We ran r2SCAN ΔSCF on r2SCAN+rVV10 geometries on an O atom (in CHO2; bonded to C; accepting an H bond from O) of reacted HCOOH (split into CHO2 (on Si) and H (on O)) on SiO$_{2}$ (amorphous, dried, strained and exposed Si, free OH: 1.4/nm²) (at a coverage of 0.69/nm²) (remark: its lab check passed, but had no case like this; one small patch, and a learned potential made the glass; the surface is metastable, as it has a lower form; other products may be lower) and found that its O 1s binding energy (referenced to the vacuum level of the adsorbate-free surface, calibrated to one measured line) is 538.79 eV, its O 1s chemical shift referenced to the substrate's own O 1s line is 0.62 eV, its O 1s initial-state shift vs. the substrate line is 0.35 eV and its core-hole screening contribution to the O 1s BE shift relative to the substrate signal is 0.27 eV.
We ran HSE06 ΔSCF on r2SCAN+rVV10 geometries on a surface O atom (bonded to 2 Hf, and to Hf of the adsorbate; 0.7 Å below the adsorbate-free surface's top heavy atom) beside the adsorbed product of the step O-Hf(NEtMe)3* + H2O → O-Hf(NEtMe)2(OH)* + HNEtMe (earlier: Hf(NEtMe)4 binds at O-H and loses NEtMe as HNEtMe) on hydroxylated monoclinic HfO$_{2}$(001) surface (7.6 bridging OH/nm²) (at a coverage of 0.95/nm²) (remark: its lab check passed, but had no case like this; the product may have lower forms) and found that its O 1s binding energy (referenced to the vacuum level of the adsorbate-free surface, calibrated to one measured line) is 534.79 eV and its O 1s chemical shift referenced to the substrate's own O 1s line is -0.52 eV.
We ran r2SCAN ΔSCF on r2SCAN+rVV10 geometries on a surface O atom (bonded to H and 2 Al, and to Al of the adsorbate; donating 2 H bonds to O; level with the adsorbate-free surface's top heavy atom; one of 2 alike) beside the adsorbed product of the step O-AlMe(OiPr)* + H2O → O-Al(OH)(OiPr)* + CH4 (earlier: AlMe2(OiPr) monomer binds at O-H and loses Me as CH4) on hydroxylated α-Al2O3(0001), with 15.3 bridging OH per nm² (coverage 0.73 per nm²) (remark: its lab check passed, but had no case like this; the product may have lower forms) and found that its O 1s binding energy (referenced to the vacuum level of the adsorbate-free surface, calibrated to one measured line) is 535.94 eV, its O 1s chemical shift referenced to the substrate's own O 1s line is 1.70 eV, its O 1s initial-state shift vs. the substrate line is 1.02 eV and its core-hole screening contribution to the O 1s BE shift relative to the substrate signal is 0.68 eV.
We ran PBEsol ΔSCF on r2SCAN+rVV10 geometries on a surface O atom (bonded to 3 Mo, and to Si of the adsorbate; 0.3 Å above the adsorbate-free surface's top heavy atom) beside reacted SiH4 (split into SiH3 (on O) and H (on Mo)) on Mo(110) with one threefold-site O atom per two top-layer Mo atoms (2×1 periodicity) (at a coverage of 0.89/nm²) (remark: its lab check passed, but had no case like this; other products may be lower) and found that its binding energy E$_{b}$ of the oxygen 1s level with respect to the Fermi energy after calibration to one experimental line is 531.84 eV.